Computed values

Compound, Symmetry, Case, Functional, Result
ZnN6, C2, "-2.4% (001) biaxial strain, out-of-plane dimension fixed", HSE, calculated smallest direct gap 4.814 eV
CuYTe2, I-42d, -, GGA-PBEsol, volume 31.9 Å³ per atom
La2CuAl7, P4mm, -, HISS, calculated band gap 0.00 eV
ZrPt2S3Se3, Cm, -, rVV10, volume 22.1 Å³ per atom
Al3BP3Sb, P3m1, -, OFR2, volume 20.1 Å³ per atom
half-Heusler HfRuSb, -, -, GGA-PBEsol, volume 20.3 Å³ per atom
NaZnCl3, Cmc2_1, -, rVV10, hole mass (harmonic mean over directions) 1.430 m_e; shear modulus (Hill average) 6.22 GPa; Young's modulus (Hill average) 16.85 GPa; Poisson's ratio (Hill average) 0.353
TiTaNb2, Pmmm, -, HSE, lowest optical phonon at the zone centre (negative if imaginary) 62.99 cm⁻¹